gaseous WBr3⁺, triplet, cation of: tungsten tribromide by ωB97X-D3(BJ) (remark: a ground state's spin is unsure) => stockholder (Hirshfeld) charge on W 0.59 e, minimum Hirshfeld charge on a single Br atom 0.10 e, maximum Hirshfeld partial charge among the Br atoms 0.16 e, Hirshfeld atomic spin population of tungsten 1.81, minimum stockholder (Hirshfeld) spin population at an individual Br atom 0.02, maximum Hirshfeld atomic spin population for Br 0.15
gaseous W(CO)4(SMe2)⁺, doublet, cation of: tetracarbonyl(dimethyl sulfide)tungsten by ωB97X-D3(BJ) => stockholder (Hirshfeld) charge on W 0.20 e, lowest net charge of one carbonyl ligand from Hirshfeld population analysis 0.06 e, most positive Hirshfeld fragment charge of any coordinated CO 0.10 e, Hirshfeld charge on the dimethyl sulfide ligand 0.49 e, Hirshfeld atomic spin population of tungsten 0.62, Hirshfeld spin population per carbonyl ligand (minimum value) 0.01
gaseous W(O)Me, name: methyloxotungsten by ωB97X-D3(BJ) => stockholder (Hirshfeld) charge on W 0.50 e, stockholder (Hirshfeld) charge on O -0.35 e, sum of Hirshfeld atomic charges over the CH3 ligand -0.15 e, Hirshfeld atomic spin population of tungsten 2.90, Hirshfeld atomic spin population of oxygen 0.01, Hirshfeld spin population on the methyl ligand 0.09
gaseous WHCl5⁺, doublet, rearranged, cation of: pentachlorohydridotungsten by ωB97X-D3(BJ) => stockholder (Hirshfeld) charge on W 0.56 e, stockholder (Hirshfeld) charge on H 0.18 e, minimum Hirshfeld charge on a single Cl atom 0.01 e, maximum Hirshfeld partial charge among the Cl atoms 0.10 e, Hirshfeld atomic spin population of tungsten 0.73, Hirshfeld atomic spin population of hydrogen 0.00
gaseous WH2F4, name: tetrafluorodihydridotungsten by ωB97X-D3(BJ) => stockholder (Hirshfeld) charge on W 0.83 e, net charge on each H atom from Hirshfeld population analysis -0.03 e, net charge on each F atom from Hirshfeld population analysis -0.19 e
gaseous WO2Me2⁻, doublet, anion of: dimethyldioxotungsten by ωB97X-D3(BJ) => stockholder (Hirshfeld) charge on W 0.50 e, net charge on each O atom from Hirshfeld population analysis -0.49 e, Hirshfeld charge on each CH3 ligand -0.26 e, Hirshfeld atomic spin population of tungsten 0.83, Hirshfeld spin population per O atom 0.01, Hirshfeld ρ_s per Me ligand 0.07
gaseous WO2Et2⁺, doublet, rearranged, cation of: diethyldioxotungsten by ωB97X-D3(BJ) => stockholder (Hirshfeld) charge on W 0.84 e, net charge on each O atom from Hirshfeld population analysis -0.27 e, Hirshfeld atomic spin population of tungsten 0.19, Hirshfeld spin population per O atom 0.02
gaseous WO(OMe)2⁻, doublet, anion of: dimethoxooxotungsten by ωB97X-D3(BJ) => stockholder (Hirshfeld) charge on W 0.17 e, net Hirshfeld charge on the single-atom oxygen ligand of the central tungsten -0.47 e, minimum Hirshfeld fragment charge q(OMe) of one methoxo ligand -0.36 e, maximum Hirshfeld group charge q(OMe) of an individual methoxo ligand -0.34 e, Hirshfeld atomic spin population of tungsten 0.89, Hirshfeld ρ_s of the terminal O at the central W -0.01
gaseous WO2Et2, name: diethyldioxotungsten by ωB97X-D3(BJ) => stockholder (Hirshfeld) charge on W 0.77 e, net charge on each O atom from Hirshfeld population analysis -0.35 e, Hirshfeld charge q(Et) of each ethyl ligand -0.04 e
gaseous WO2, name: tungsten dioxide by ωB97X-D3(BJ) => stockholder (Hirshfeld) charge on W 0.62 e, net charge on each O atom from Hirshfeld population analysis -0.31 e
gaseous WI2⁻, sextet, anion of: tungsten diiodide by ωB97X-D3(BJ) => stockholder (Hirshfeld) charge on W -0.13 e, net charge on each I atom from Hirshfeld population analysis -0.44 e, Hirshfeld atomic spin population of tungsten 4.59, Hirshfeld spin population per I atom 0.20
gaseous WH2, name: tungsten dihydride by ωB97X-D3(BJ) => stockholder (Hirshfeld) charge on W 0.26 e, net charge on each H atom from Hirshfeld population analysis -0.13 e, Hirshfeld atomic spin population of tungsten 3.94, Hirshfeld spin population per H atom 0.03
gaseous WSF⁻, triplet, anion of: fluorosulfidotungsten by ωB97X-D3(BJ) (remark: a ground state's spin is unsure) => stockholder (Hirshfeld) charge on W -0.16 e, stockholder (Hirshfeld) charge on S -0.52 e, stockholder (Hirshfeld) charge on F -0.32 e, Hirshfeld atomic spin population of tungsten 2.08, Hirshfeld atomic spin population of sulfur -0.09, Hirshfeld atomic spin population of fluorine 0.00
gaseous WSF2, name: difluorosulfidotungsten by ωB97X-D3(BJ) => stockholder (Hirshfeld) charge on W 0.50 e, stockholder (Hirshfeld) charge on S -0.16 e, net charge on each F atom from Hirshfeld population analysis -0.17 e
gaseous WO2(OMe)⁺, singlet, cation of: methoxodioxotungsten by ωB97X-D3(BJ) => stockholder (Hirshfeld) charge on W 1.30 e, Hirshfeld charge on each terminal O atom bonded to the central W -0.22 e, sum of Hirshfeld atomic charges over the OCH3 ligand 0.14 e
gaseous W(C2H4)(CO)5⁻, doublet, anion of: pentacarbonyl(ethylene)tungsten by ωB97X-D3(BJ) (remark: the ion is at best metastable) => stockholder (Hirshfeld) charge on W 0.06 e, Hirshfeld fragment charge q(C2H4) -0.29 e, lowest net charge of one carbonyl ligand from Hirshfeld population analysis -0.24 e, most positive Hirshfeld fragment charge of any coordinated CO -0.09 e, Hirshfeld atomic spin population of tungsten -0.01, Hirshfeld spin population on the ethylene ligand 0.25